{"formula": "non-crystalline 56.1SiO₂–38.1BaO–5.8Al₂O₃ (mol%)", "xc": "r2SCAN+rVV10", "remark": "a learned potential made the glass", "density [g/cm³]": 3.824, "Young's modulus [GPa]": 63.016, "mean coordination of the cations": 5.270, "mean bond length [Å]": 2.249, "formation energy [eV/atom]": -3.183}
{"formula": "non-crystalline Si₃₉Ge₂₈S₃₃", "xc": "r2SCAN+rVV10", "remark": "a learned potential made the glass", "density [g/cm³]": 3.089, "Young's modulus [GPa]": 64.318, "mean coordination": 3.313, "mean bond length [Å]": 2.325, "formation energy [eV/atom]": -0.143}
{"formula": "non-crystalline Ge₁₇Te₄₅Se₃₈", "xc": "r2SCAN+rVV10", "remark": "a learned potential made the glass", "density [g/cm³]": 4.96}
{"formula": "non-crystalline Ni₅₅N₂₀Al₁₄B₁₁", "xc": "r²SCAN", "remark": "a learned potential made the glass", "density [g/cm³]": 6.45}
{"formula": "non-crystalline Ge₂₂Te₇₈", "xc": "r2SCAN+rVV10", "remark": "a learned potential made the glass", "density [g/cm³]": 5.432, "Young's modulus [GPa]": 19.256, "mean coordination": 2.570, "mean bond length [Å]": 2.714, "formation energy [eV/atom]": 0.077}
{"formula": "a-Co₇₀B₁₅Fe₁₀Zr₅", "xc": "r²SCAN", "remark": "a learned potential made the glass", "density [g/cm³]": 8.21}
{"formula": "non-crystalline Si₀.₈₇Sr₀.₁₃O₀.₄₆₂N₀.₉₃₉", "xc": "r2SCAN+rVV10", "remark": "a learned potential made the glass", "density [g/cm³]": 3.10}
{"formula": "amorphous Ga12Si11Se77", "xc": "a learned potential", "density [g/cm³]": 3.894, "number density [atoms/nm³]": 32.449, "mean coordination": 2.514}
{"formula": "a-Zr₇₇Ni₉P₈Ta₆", "xc": "r²SCAN", "remark": "a learned potential made the glass", "density [g/cm³]": 7.071, "mean coordination": 12.25, "mean bond length [Å]": 3.101, "formation energy [eV/atom]": -0.209}
{"formula": "non-crystalline Si₀.₅₈Al₀.₄₂O₁.₁₃₁N₀.₄₄", "xc": "r2SCAN+rVV10", "remark": "a learned potential made the glass", "density [g/cm³]": 2.870, "Young's modulus [GPa]": 142.130, "mean coordination of the cations": 4.162, "mean bond length [Å]": 1.736, "formation energy [eV/atom]": -2.444}
{"formula": "non-crystalline 40.2Nb₂O₅–42.5TiO₂–17.3La₂O₃ (mol%)", "xc": "r2SCAN+rVV10", "remark": "a learned potential made the glass", "density [g/cm³]": 4.839, "Young's modulus [GPa]": 87.326, "mean coordination of the cations": 6.062, "mean bond length [Å]": 2.108, "formation energy [eV/atom]": -3.191}
{"formula": "non-crystalline As₄₉Ge₁₉S₃₂", "xc": "r2SCAN+rVV10", "remark": "a learned potential made the glass", "density [g/cm³]": 3.94}
{"formula": "non-crystalline Hf₀.₈₈Al₀.₁₂O₀.₉₅N₀.₆₆", "xc": "r2SCAN+rVV10", "remark": "a learned potential made the glass", "density [g/cm³]": 9.40}
{"formula": "amorphous Ge10Se62Te28", "xc": "r2SCAN+rVV10", "remark": "a learned potential made the glass", "density [g/cm³]": 4.716, "Young's modulus [GPa]": 15.055, "mean coordination": 2.287, "mean bond length [Å]": 2.498, "formation energy [eV/atom]": 0.008}
{"formula": "non-crystalline Sb₅₀Se₂₅Te₂₅", "xc": "r2SCAN+rVV10", "remark": "a learned potential made the glass", "density [g/cm³]": 5.69}
{"formula": "non-crystalline 76SiO₂–24MgO (mol%)", "xc": "r2SCAN+rVV10", "remark": "a learned potential made the glass", "density [g/cm³]": 2.381, "Young's modulus [GPa]": 74.308, "mean coordination of the cations": 4.077, "mean bond length [Å]": 1.720, "formation energy [eV/atom]": -2.957}
{"formula": "non-crystalline 60Al₂O₃–24HfO₂–16SrO (mol%)", "xc": "r2SCAN+rVV10", "remark": "a learned potential made the glass", "density [g/cm³]": 4.39}
{"formula": "non-crystalline Sb₂₇Te₃₈Se₃₅", "xc": "r2SCAN+rVV10", "remark": "a learned potential made the glass", "density [g/cm³]": 5.545, "Young's modulus [GPa]": 21.705, "mean coordination": 2.470, "mean bond length [Å]": 2.738, "formation energy [eV/atom]": -0.059}
{"formula": "amorphous In77Ga17Sn6 oxide", "xc": "r2SCAN+rVV10", "remark": "a learned potential made the glass", "density [g/cm³]": 6.70}
{"formula": "amorphous Al52Hf32Si16 oxynitride with 10% N", "xc": "r2SCAN+rVV10", "remark": "a learned potential made the glass", "density [g/cm³]": 5.467, "Young's modulus [GPa]": 137.536, "mean coordination of the cations": 4.973, "mean bond length [Å]": 1.916, "formation energy [eV/atom]": -3.110}
{"formula": "non-crystalline Ge₂₅Si₆Te₄₁Se₂₈", "xc": "r2SCAN+rVV10", "remark": "a learned potential made the glass", "density [g/cm³]": 4.80}
{"formula": "non-crystalline Sb₄₆Te₅₄", "xc": "r2SCAN+rVV10", "remark": "a learned potential made the glass", "density [g/cm³]": 5.893, "Young's modulus [GPa]": 20.365, "mean coordination": 2.747, "mean bond length [Å]": 2.906, "formation energy [eV/atom]": 0.017}
{"formula": "non-crystalline 75.3HfO₂–17.6Lu₂O₃–7.1TiO₂ (mol%)", "xc": "r2SCAN+rVV10", "remark": "a learned potential made the glass", "density [g/cm³]": 9.10}
{"formula": "non-crystalline 76.5HfO₂–14.8Al₂O₃–8.6La₂O₃ (mol%)", "xc": "r2SCAN+rVV10", "remark": "a learned potential made the glass", "density [g/cm³]": 7.860, "Young's modulus [GPa]": 138.700, "mean coordination of the cations": 6.149, "mean bond length [Å]": 2.130, "formation energy [eV/atom]": -3.642}